Computed values

[r2SCAN+rVV10] HfZrGa₂ (I4̄m2): ΔEf = -0.7 eV/atom